monoclinic Al8PAs5Sb2 (space group Cm), neutral aluminum monovacancy (site 3 of 8), 32-atom cell, μi = μi(pure element)
functional: PBEsol
remark: doubtful
energy of formation: 3.9 eV